Computed values

| crystal | space group | method | result | lab value |
|---|---|---|---|---|
| Rh₂CuGa | No. 225 | r2SCAN | theoretical density 10.73 g/cc; mean nearest-neighbour distance 2.573 Å; lattice parameter a 5.942 Å; avg. NN distance at the Ga site (8 neighbors) 2.573 Å | - |
| SnPbGe₂ | No. 156 | r2SCAN | theoretical density 6.451 g/cc; mean nearest-neighbour distance 2.683 Å; lattice parameter a 4.411 Å; c 21.59 Å; avg. NN distance at the Pb site (4 neighbors) 2.723 Å | - |
| Cs₃KCu₃Ag | No. 25 | r2SCAN | theoretical density 4.031 g/cc; mean nearest-neighbour distance 2.948 Å; lattice parameter a 4.771 Å; lattice constant b 5.457 Å; average nearest-neighbor distance around Cs (CN = 2) 3.495 Å; average nearest-neighbor distance around K (CN = 2) 3.212 Å | - |
| AlAu2Cu9 | P-3m1 | r2SCAN | theoretical density 10.76 g/cc; mean nearest-neighbour distance 2.582 Å; lattice parameter a 5.248 Å; c 6.424 Å; average nearest-neighbor distance around Au (CN = 12) 2.639 Å; average nearest-neighbor distance around Al (CN = 12) 2.595 Å | - |
| ScBiO₄ | No. 13 | r2SCAN | theoretical density 6.972 g/cc; mean nearest-neighbour distance 2.078 Å; lattice parameter a 4.904 Å; lattice constant b 5.803 Å; c 5.324 Å; conventional unit-cell parameter β 91.30 degrees | - |
| Hg2GePbBi4 | I-4 | r2SCAN | theoretical density 8.389 g/cc; mean nearest-neighbour distance 2.836 Å; lattice parameter a 6.725 Å; c 13.28 Å; avg. NN distance at the Pb site (4 neighbors) 3.019 Å | - |
| Rh₂AgGa₃ | No. 123 | r2SCAN | theoretical density 9.864 g/cc; mean nearest-neighbour distance 2.634 Å; lattice parameter a 2.992 Å; c 9.831 Å; avg. NN distance at the Ga site (14 neighbors) 2.854 Å | - |
| Hf3Ge | Pm-3m | r2SCAN | theoretical density 12.82 g/cc; mean nearest-neighbour distance 3.031 Å; lattice parameter a 4.286 Å; avg. NN distance at the Hf site (12 neighbors) 3.031 Å | - |
| Hf₄CN₃ | No. 164 | r2SCAN | theoretical density 13.45 g/cc; mean nearest-neighbour distance 2.262 Å; lattice parameter a 3.167 Å; avg. NN distance at the Hf site (6 neighbors) 2.282 Å | - |
| NbAlW10 | P-1 | r2SCAN | theoretical density 17.00 g/cc; mean nearest-neighbour distance 2.714 Å; lattice parameter a 5.253 Å; lattice constant b 6.331 Å; c 6.915 Å; avg. NN distance at the Al site (8 neighbors) 2.776 Å | - |
| Pt2GeO6 | C2/m | r2SCAN+rVV10 | theoretical density 9.019 g/cc; mean nearest-neighbour distance 1.963 Å; lattice parameter a 12.25 Å; lattice constant b 3.025 Å; c 5.577 Å; conventional unit-cell parameter β 95.37 degrees | - |
| TlPF6 | R-3m | r2SCAN | theoretical density 4.925 g/cc; mean nearest-neighbour distance 1.789 Å; lattice parameter a 7.423 Å; c 7.405 Å; avg. NN distance at the P site (6 neighbors) 1.619 Å | TlPF6 (phase not stated): density = 4.6 g/cm³ (298 K) |